Computed values

At the DFT-r2SCAN level, Hf5Sn2 (#12) shows an average volume per atom of 21.8 Å³/atom.
According to DFT-r2SCAN, Li3NaO4Si (#87) has a K_0 of 76 GPa.